{"formula": "CdBaO2", "sg": "P4/mmm", "xc": "DFT (PBEsol)", "remark": "doubtful: it includes the strain energy of another functional's geometry", "energy of mixing from BaO and CdO in the Fm-3m structure [meV/atom]": 208.4}